When an O atom (bonded to 2 In, 1 Ga and 1 Zn at 1.84 to 2.40 Å) in reduced-density amorphous InGaZnO4 (ρ = 5.24 g cm⁻³) (pristine structure from quench run 2) is calculated with LAK on r²SCAN geometries (remark: such values missed their lab check; a learned potential made the glass), the quadrupole coupling C_Q of ¹⁷O is -3.11 MHz.